Task: estimate the r²SCAN result for Fe2Rh2Pt5 (Fmmm).
Answer: formation energy -0.22 eV per atom

Task: estimate the PBEsol result for SnGe4 (I41/a).
Answer: formation energy 0.02 eV per atom

Q: What does LDA give for Ta4Se5S3 (Cm) (remark: doubtful: it includes the strain energy of another functional's geometry)?
A: The formation energy is -0.95 eV per atom.

Task: estimate the PBEsol result for CaIrNiP2 (I-4m2).
Answer: formation energy -0.85 eV per atom